We ran DFT (PBEsol) on orthorhombic TiRuGe (No. 62) and found that its DOS within ~0.4 eV of EF is 0.584 states/eV per atom.
When monoclinic InGaAl4P2As4 (No. 12) is calculated with DFT (PBEsol), the ΔHf is -0.19 eV per atom.
When a neutral H interstitial defect (H_i) in monoclinic La2NiZnO6 (No. 12) (relative to the pure elements, supercell of 40 atoms) is calculated with vdW-DF-C09 (remark: doubtful: it includes the strain energy of another functional's geometry), the E_f is 0.33 eV.
When the monoclinic Ag2Zn8Ga(0 0 1) surface (No. 12) (6.3-Å-thick slab) is calculated with DFT (r2SCAN), the average nearest-neighbor distance ⟨dNN⟩ is 2.591 Å, the film thickness measured between the outermost atomic centers is 5.314 Å and the shortest interatomic distance is 2.570 Å.
We ran DFT (PBEsol) on the (110) surface of WRu2Zn (Fm-3m) (8.6 Å film) and found that its DOS within ~0.2 eV of EF is 0.616 states/eV per atom.
We ran DFT (r2SCAN) on the hexagonal TiNiGa(10-10) surface (No. 189) (17.4-Å-thick slab) and found that its calculated bandgap is 0.00 eV.
When the tetragonal RuRh2Co(1 1 0) surface (No. 123) (5.6-Å-thick slab) is calculated with DFT (PBEsol), the DOS within ~0.2 eV of EF is 1.663 states/eV per atom, the spin polarization ratio near the Fermi energy is -25.70 % and the highest spin magnetic moment among all atomic sites is 1.683 μ_B.
We ran DFT (PBEsol) on the (100) surface of TaNb3C2 (Pmn21) (9.2 Å film) and found that its surface energy per unit area is 3.47 J/m2.
We ran DFT-LDA on a 2D sheet of monoclinic Sb2SSeTe (No. 12) (1 monolayer) and found that its E_vac − E_CBM is 4.77 eV.
We ran HISS on the cubic IrAsTe(0 0 1) surface (No. 198) (9.2-Å-thick slab) and found that its calculated minimum direct band gap is 1.014 eV.
When a neutral vacant C site (Va_C) in rhombohedral RbTlC2O6 (No. 148) (relative to the pure elements, supercell of 30 atoms) is calculated with DFT (PBEsol), the E_f is 5.72 eV.
When AgCrP2S6 (P2/c) is calculated with r²SCAN+rVV10 (remark: not the ground state), the highest spin magnetic moment among all atomic sites is 2.885 μ_B.